DFT results

r2SCAN+rVV10//rev-vdW-DF2 run on HBr on the Al-terminated (110) surface of D0₂₃ ZrAl₃ (remark: the same calculation in rev-vdW-DF2 missed its lab check on binding energies) finished: harmonic-oscillator adsorption free energy at 10 Pa, 200 °C = 0.71 eV, harmonic-oscillator adsorption free energy at 10 Pa, 300 °C = 0.91 eV, harmonic-oscillator adsorption free energy at 10 Pa, 400 °C = 1.11 eV
optB88-vdW//rev-vdW-DF2 run on CH3CH2CH3 adsorbed on Al-terminated NiAl(100) (remark: the same calculation in rev-vdW-DF2 missed its lab check on binding energies) finished: harmonic-oscillator adsorption free energy at 10 Pa, 200 °C = 0.71 eV, harmonic-oscillator adsorption free energy at 10 Pa, 300 °C = 0.92 eV, harmonic-oscillator adsorption free energy at 10 Pa, 400 °C = 1.12 eV
optB88-vdW//rev-vdW-DF2 run on 1,5-cyclooctadiene on iridium (100), cod: 1,5-cyclooctadiene (remark: the same calculation in rev-vdW-DF2 missed its lab check on binding energies) finished: harmonic-oscillator adsorption free energy at 10 Pa, 200 °C = -1.31 eV, harmonic-oscillator adsorption free energy at 10 Pa, 300 °C = -1.01 eV, harmonic-oscillator adsorption free energy at 10 Pa, 400 °C = -0.71 eV